formula  symmetry  system  theory  result
Sn2TlBr5  I4/mcm  -  r2SCAN+rVV10  volume per atom 30.6 Å³/atom
Tl2SrXeS2  R-3m  -  rev-vdW-DF2  net spin moment 0.00 μ_B/atom
ZrCuSn  Pnma  -  r2SCAN meta-GGA  volume per atom 18.6 Å³/atom
Ga2MgY2  P4/mbm  (201) face  GGA-PBE  surface energy per unit area 1.05 J m-2
Os4ZrLa  P-3m1  -  GGA-PBE  enthalpy of formation -0.19 eV/atom
AlLiSe2  Pna21  As-for-Se substitution (As_Se)  the study of a defect (r2SCAN, against HSE06's band edges)  defect formation energy at mid-gap under the most favorable growth conditions 1.09 eV
PtRu2Ho3  P-3m1  -  GGA-PBEsol  volume per atom 18.9 Å³/atom
GaAs, doped with 10^19.7 cm⁻³ Zn, grown at 900 °C with anion share 0.7  -  -  HSE (33% exact exchange) defect energies in mass action  log10 of the free hole concentration p in cm⁻³ 19.70; supersaturation in energy terms -0.266 eV